DFT results

| Compound | Space group | Functional | Remark | Mixing enthalpy with respect to Pmn21 LaAlSe<sub>2</sub> and Pmn21 LaAlS<sub>2</sub> [meV atom⁻¹] |
|---|---|---|---|---|
| LaAlSeS | Pm | HISS | doubtful: the cell and its end members may not have kept one structure | 11.97 |